Calculations on the (10-10) surface plane of Y2Pt3Cu (P63/mmc) (film thickness 9.4 Å) with BEEF-vdW (remark: doubtful: it includes the strain energy of another functional's geometry) yield a surface energy σ of 1.5 J m-2.
With LAK, we obtain for Pb substituting for Cr in TaCr2 (Fd-3m) (1 in 16) (remark: doubtful: it includes the strain energy of another functional's geometry) a ΔE_sub of 2.3 eV.
With LDA, we obtain for the neutral Sb(Bi) defect (site 1 of 3) in Bi3SbSe3Te3 (Cm) (30-atom supercell, referenced to the pure elements) (remark: doubtful: it includes the strain energy of another functional's geometry) a formation energy E_f of 0.2 eV.
With PET-OMat-S (machine-learned potential), we obtain for the neutral Ca(i) defect in Ba2Ca2PBiO (I4mm) (35-atom supercell, referenced to the pure elements) a formation energy E_f of 2.1 eV.